* MgIn2Po4 [I-42m]: PET-MAD-S 1.6 (machine-learned potential) Hill shear modulus 10.66 GPa, modulus of elasticity (Hill average) 27.57 GPa, single-crystal elastic constant C11 34.09 GPa, single-crystal elastic constant C12 21.10 GPa, single-crystal elastic constant C13 16.77 GPa, single-crystal elastic constant C33 26.06 GPa
* 1T-PtSe₂ [P3̄m1, trigonal], zirconium at the platinum position (Zr(Pt)), sublattice concentration 1/9: rev-vdW-DF2 (remark: doubtful: it includes the strain energy of another functional's geometry) energy of substitution -2.07 eV
* Cl₄GeMn [C2/m, monoclinic], sheet, 1 ML: MS0 maximum local spin moment 4.555 μB
* LaNi2O4 [I41/a], neutral La vacancy, 28-atom cell, from the pure elements: r2SCAN (remark: doubtful) E_f 10.49 eV
* BaCaSi(100) surface [Pnma, orthorhombic], 4.2 Å thick film: r2SCAN+rVV10 calculated Eg 0.49 eV
* Ga₅HfMg₂ [I4/mmm, tetragonal]: HSE06 D(E) averaged from about 0.2 eV below to about 0.2 eV above EF 0.272 states/eV per atom
* Hf8Zr2C7N [Cc], far pair: r2SCAN+SOC D(E) averaged from about 0.4 eV below to about 0.4 eV above EF 0.288 states/eV per atom
* Nb(001) surface [Cccm, orthorhombic], 4.8 Å thick film: PBEsol vacuum work function 4.46 eV [experimental value: Nb (bcc, Im-3m): work function 4.02 eV (single crystal, (001) face)]
* SSeTe₆Zn₈ [Pmm2, orthorhombic], neutral zinc-site vacancy (V(Zn)) (next to 1 S, 1 Se and 2 Te), 32-atom host supercell, chemical potentials taken from the elemental phases: PBEsol (remark: doubtful) E_f 2.03 eV
* MoRu₁₂W₃ [Pmm2, orthorhombic], neutral tungsten on the ruthenium site (W(Ru)) (site 2 of 8), simulation box of 32 atoms: BEEF-vdW D(E) averaged from about 0.4 eV below to about 0.4 eV above EF 0.967 states/eV per atom
* AgMgPdPt [Pmmm, orthorhombic], neutral magnesium-site vacancy (V(Mg)), 32-atom host supercell, chemical potentials taken from the elemental phases: PBEsol E_f 3.39 eV
* RuNiAl12 [Amm2], neutral H interstitial, 28-atom cell, from the pure elements: PBEsol E_f 0.57 eV
* TaRh2Ga [P4/mmm]: HSE06 D(E) averaged from about 0.2 eV below to about 0.2 eV above EF 0.378 states/eV per atom, mean Fermi velocity ⟨vF⟩ 7.460 10⁵ m/s
* Fe₆Ge₂Si(101̄0) surface [P6̄2m, hexagonal], 22.3 Å thick film: HSE06 D(E) averaged from about 0.2 eV below to about 0.2 eV above EF 0.332 states/eV per atom, spin polarization near the Fermi level -19.97 %, maximum local spin moment 3.029 μB
* InGa5P3As3 [Pmm2]: HSE06 calculated largest gap near EF 1.742 eV, calculated E_LUMO − E_HOMO 1.742 eV
* CrGaV₆ [Pm3̄, cubic]: r2SCAN bulk modulus B0 198 GPa
* CsPdRbSe₂(100) surface [Imm2, orthorhombic], 7.6 Å thick film: HISS calculated Eg 1.06 eV
* HgMg₃Se₂Te₂ [Cmm2, orthorhombic]: HSE06 calculated Eg 1.87 eV
* AsNbSe₅ [P2₁/m, monoclinic]: rVV10 minimum optical phonon frequency ω_min at the Γ point (imaginary modes negative) 45.66 cm-1
* NaCl-type GaTe(110) surface, 10.2 Å thick film: r2SCAN vacuum work function 4.68 eV
* In2Ga2AlSb5 [I-4m2]: PBEsol mean atomic volume 31.0 Å³ per atom
* Ti5Se4 [I4/m]: PBEsol+DMFT largest screened d-shell local moment in the paramagnetic phase 0.233 μB, maximum short-time (τ = 0) d-shell moment 1.650 μB
* orthorhombic O₅V₂ [Pmmn, orthorhombic], hydrogen at the oxygen position (H(O)) (1-fold site), sublattice concentration 1/20: HSE06 (remark: doubtful: it includes the strain energy of another functional's geometry) energy of substitution 3.35 eV
* Fe6ZnInN2 [Fm-3m], neutral Fe-on-In antisite, 40-atom cell, from the pure elements: PBEsol E_f 0.25 eV